{"compound": "Cr2Ga2Se3S3", "space_group": "Cm, #8", "method": "PET-OMat-S (machine-learned potential)", "remark": "doubtful: it includes the strain energy of another functional's geometry", "E_f [eV per atom]": -0.6}
{"compound": "Ti2MoPd", "space_group": "Fm-3m", "method": "DFT-r2SCAN", "E_f [eV per atom]": -0.4}
{"compound": "NiCu4Al5", "space_group": "P4/mmm, #123", "method": "OFR2", "remark": "doubtful: it includes the strain energy of another functional's geometry", "E_f [eV per atom]": -0.3}
{"compound": "AcOH", "space_group": "R-3m, #166", "method": "DFT (LDA)", "remark": "doubtful: it includes the strain energy of another functional's geometry", "E_f [eV per atom]": -2.4}
{"compound": "Sr2CdO3", "space_group": "Immm, #71", "method": "rVV10", "remark": "doubtful: it includes the strain energy of another functional's geometry", "E_f [eV per atom]": -2.4}
{"compound": "Ba2Au6SiGe", "space_group": "P4mm, #99", "method": "SOGGA", "E_f [eV per atom]": -0.5}
{"compound": "Au4Ag3Al", "space_group": "P4/mmm, #123", "method": "optB88-vdW", "remark": "doubtful: it includes the strain energy of another functional's geometry", "E_f [eV per atom]": -0.1}
{"compound": "HfPd6Zn5", "space_group": "Cmmm, #65", "method": "DFT-r2SCAN", "E_f [eV per atom]": -0.6}